Simulation summary

RPBE ΔSCF on r2SCAN+rVV10 geometries run on Mo(110), with half a layer of O in threefold hollows (2×1), surface Mo atom (bonded to O and 10 Mo, and to C of the adsorbate; 1.0 Å below the adsorbate-free surface's top heavy atom) beside reacted InMe3 (split into CH3In (on Mo) and 2 × CH3 (on Mo)), coverage 0.89 per nm² (remark: its lab check passed, but had no case like this; other products may be lower) finished: binding energy of the Mo 3d5/2 photoemission line (zero at the Fermi level, calibrated using one measured line) = 228.10 eV, binding energy offset of the molybdenum 3d5/2 photoemission peak from the substrate's own peak = 0.21 eV
r2SCAN ΔSCF on r2SCAN+rVV10 geometries run on α-cristobalite SiO2(101) with 4.9 single silanols per nm², Mo atom (in C3H7Cl3MoO; bonded to O and 3 Cl, and to 2 O of the surface) of the adsorbed product of the step O-MoCl4* + iPrOH → O-MoCl3(OiPr)* + HCl (earlier: MoCl5 binds at O-H and loses Cl as HCl), coverage 0.61 per nm² (remark: its lab check passed, but had no case like this; its calibration, in a metal, may not carry over; the product may have lower forms; about the mean of a spin-split line; functionals disagree widely; less sure for a transition metal in a compound) finished: EB(Mo 3d5/2) (adsorbate-free surface E_vac = 0, calibrated to one experimental line) = 238.07 eV